Calculated properties

In₅Cl₉ [R3̄c], external pressure of 6 GPa
functional: DFT (LDA)
electron effective mass: 0.46 electron masses

Y2Si2O7 [P21/m], +2% uniaxial strain along [100]
functional: DFT-r2SCAN
electron effective mass: 0.47 electron masses

SnSiO4 [C2], +3% biaxial strain in the (100) plane
functional: vdW-DF-cx
electron effective mass: 0.67 electron masses

willemite-II Si3N4 [I-43d]
functional: DFT-PBEsol
electron effective mass: 0.76 electron masses
experiment: Si3N4 (amorphous): electron mass = 0.5 m_e (film, approximate value)

Na₂Cd₃S₄ [P4̄3m]
functional: DFT-PBEsol
electron effective mass: 0.17 electron masses

MgS [P63mc], -0.75% biaxial strain in the (11-20) plane
functional: DFT-PBEsol
electron effective mass: 0.25 electron masses

Mg2ZnO3 [P-3m1], +1.6% uniaxial strain along [1-100]
functional: DFT (LDA)
electron effective mass: 0.30 electron masses

Fe2P-type barium dichloride, uniaxially strained by -0.5% along [112̄0]
functional: DFT-PBEsol
electron effective mass: 0.59 electron masses

Hf₂ZrS₆ [C2/m], +1% equibiaxial strain in (001)
functional: GLLB-SC
remark: doubtful
electron effective mass: 0.71 electron masses

YGaAl2N4 [P3m1]
functional: DFT (LDA)
electron effective mass: 0.25 electron masses

Sn₂ZrTiO₆ [P4mm]
functional: DFT-PBE
electron effective mass: 0.99 electron masses

Mg2Cd2SSeTe2 [Pmm2]
functional: DFT-PBE
electron effective mass: 0.14 electron masses

BAlAsSb [P3m1]
functional: DFT-PBE
electron effective mass: 0.26 electron masses

InAlO₃ [R3]
functional: LAK
electron effective mass: 0.30 electron masses

BiSb₃SeTe₅ [Cm]
functional: r2SCAN+D3(BJ)-ATM
electron effective mass: 0.15 electron masses

titanium orthosilicate (TiSiO₄) [F4̄3m], lattice parameters set to SnSiO₄ values
functional: DFT (LDA)
electron effective mass: 3.78 electron masses

Ba2AlTaO6 [P4/mmm], on the lattice of Sr2AlTaO6
functional: DFT-PBEsol
electron effective mass: 0.39 electron masses

CSi₁₁ [C2]
functional: DFT (LDA)
remark: doubtful: the gap is so narrow that the bands may be inverted
electron effective mass: 0.30 electron masses

ScCu2GaO4 [P312]
functional: DFT (LDA)
electron effective mass: 0.57 electron masses

BaSnZr₂O₆ [Pmm2], -0.5% equibiaxial strain in (001)
functional: DFT-r2SCAN
electron effective mass: 0.84 electron masses

anatase hafnium dioxide, +0.5% equibiaxial strain in (001)
functional: vdW-DF
electron effective mass: 0.63 electron masses

Ge₅SSe₂Te₂ [Imm2]
functional: revPBE
electron effective mass: 0.17 electron masses

KSc2AgTe4 [P2/m]
functional: DFT-PBE
remark: doubtful
electron effective mass: 0.46 electron masses

Ga₆P₅As [P4̄m2], uniaxially strained by -1% along [100]
functional: DFT-PBEsol
electron effective mass: 0.37 electron masses